- Cs₂MnRhH₆ [P3̄m1]: r2SCAN meta-GGA mean atomic volume 18.2 A^3/atom
- Sr₃TiO₅ [I4/mcm]: r²SCAN shifted to the HSE06 gap direct absorption edge (α = 1 μm⁻¹) 4.91 eV, computed absorption threshold measured from the band-gap energy 0.31 eV, direct absorption edge (α = 10 μm⁻¹) 5.26 eV, direct absorption coefficient at 589 nm 0.00 per μm, ideal solar cell efficiency for a 0.5 μm thick absorber with direct absorption only 0.0 %
- β-lithium sodium sulfate [P31c]: r2SCAN meta-GGA computed band gap E_g 6.51 eV
- BaSr₂LaIn₄ [R3̄m]: r2SCAN meta-GGA Sr quadrupolar coupling constant C_Q (absolute value) 9.23 MHz, frequency of the uppermost Sr NQR line 1.54 MHz, main component V_zz of the EFG tensor at La -3.70 ×10²¹ V/m², La quadrupolar asymmetry parameter η_Q 0.00, La quadrupolar coupling constant C_Q (absolute value) 18.4 MHz, frequency of the uppermost La NQR line 3.95 MHz
- YAu2Ga2 [I4/mmm]: r2SCAN meta-GGA ε′(633 nm) -6.6, imaginary permittivity ε″ at 633 nm 12
- CaCoAs2O7 [P21/c]: r²SCAN+U shifted to the HSE06 gap static index of refraction (electronic only) 1.78, clamped-ion dielectric permittivity ε(∞) 3.16, real refractive index (589 nm) 1.81, static electronic birefringence 0.036, birefringence at a wavelength of 589 nm 0.039, ν_d 41
- SrAs [Pbca]: r²SCAN+rVV10 energy separation between the two highest valence bands 0.00 eV
- Ti5FeRu4 [P4/mmm]: r2SCAN meta-GGA n(Ti 3d) per atom summed over filled states 2.8, occupied Ti 3d band center relative to the Fermi level -2.55 eV, n(Fe 3d) per atom summed over filled states 6.9, occupied Fe 3d band center relative to the Fermi level -1.89 eV, n(Ru 4d) per atom summed over filled states 7.4, occupied Ru 4d band center relative to the Fermi level -2.96 eV
- Ca₈Ir₂Cu [Cm]: r2SCAN meta-GGA density of states at the Fermi level with spin-orbit coupling 0.46 per eV per atom, cohesive energy E_c including the spin-orbit interaction 3.20 eV/atom
- RbK₂GdV₂O₈ [P3̄m1]: r2SCAN meta-GGA conduction-band effective mass parallel to the ab plane 1.3 m_e, effective electron mass in the c direction 3.5 m_e
- Ca₂AgAl [P2₁/m]: r2SCAN meta-GGA density of states at the Fermi level 0.62 per eV per atom
- CdRuF₆ [R3̄]: r²SCAN shifted to the HSE06 gap computed absorption threshold measured from the band-gap energy 0.08 eV, direct absorption edge (α = 10 μm⁻¹) 5.73 eV, direct absorption coefficient at 589 nm 0.00 per μm, ideal solar cell efficiency for a 0.5 μm thick absorber with direct absorption only 7.2 %